DFT results

ligand-exchange pathway from ScH2Br + BH3 to ScH3 + BH2Br in the gas phase | ωB97X-D3(BJ) | new Sc–H bond length in the first product 1.82 Å | Mayer bond order (MBO) of the newly formed Sc–H bond in the first product 0.96 | q_Sc (Hirshfeld, product 1) 0.73 e | length of the new boron–bromine bond in the second reaction product 1.89 Å | BO_Mayer(B–Br) of the new bond in product 2 1.34 | charge on the boron centre in the second product by Hirshfeld partitioning 0.15 e